formula & space group & case & theory & remark & result \\
\hline
GeSSe & - & two-dimensional structure & HSE03 & - & calculated lowest direct band-gap energy E_dir 0.801 eV \\
ordered Al0.5In1.5O3 & No. 146 & - & HSE06@PBE & - & calculated band gap 3.06 eV \\
tetragonal perovskite PbTiO3 & - & +2% biaxial strain in the (110) plane & DFT (PBEsol) & - & calculated band gap 1.70 eV \\
Ga2SbAs & Pmm2 & +1% biaxial strain in the (001) plane & DFT (PBE) & - & strain energy 1.331 meV per atom; average in-plane stress (tensile positive) 0.865 GPa \\
RhCoAu2 & No. 12 & - & DFT (PBEsol) & - & V/N 14.7 Å³ per atom \\
TaNb2N3 & No. 8 & - & DFT (PBEsol) & - & V/N 10.6 Å³ per atom \\
Ga2AlAs3 & No. 156 & - & GFN1-xTB (tight binding) & without LO-TO splitting & top zone-centre optical mode 328 1/cm \\
GaAlBN3 & No. 164 & - & DFT-LDA & - & calculated band gap 1.61 eV \\
Bi4TeSe3 & R-3m & +2% biaxial strain in the (0001) plane, other dimensions held & DFT (PBEsol) & - & density of states N(E) averaged over approximately E_F ± 0.2 eV 0.557 states/eV per atom; strain energy 11.01 meV per atom; average in-plane stress (tensile positive) 2.991 GPa \\
ScCl3 & No. 148 & +3% biaxial strain in the (0001) plane & DFT-LDA & doubtful & conduction-band effective mass 3.49 m_e \\
ScAl3B2N6 & No. 8 & - & DFT (PBEsol) & - & crystal density 3.164 g/cc; average nearest-neighbor distance 1.678 angstrom; unit-cell parameter a 11.76 angstrom; unit-cell parameter b 2.800 angstrom; c 7.822 angstrom; lattice parameter β (conventional cell) 109.3 degrees \\
Li3SI & No. 146 & - & DFT (PBE) & - & V/N 21.2 Å³ per atom \\
ordered GeTe0.25Se0.75 & No. 160 & at 8 GPa & DFT (PBE) & - & V/N 21.4 Å³ per atom \\
Co21B6Ge2 & No. 225 & - & DFT (PBE) & - & maximum local spin moment 1.710 Bohr magnetons \\
MoRuSi & F-43m & - & r2SCAN meta-GGA & without LO-TO splitting & top zone-centre optical mode 312 1/cm \\
TaS2 & - & two-dimensional structure & PET-OMAD-S (machine-learned potential) & - & mean 2D Young's modulus 91.61 N/m \\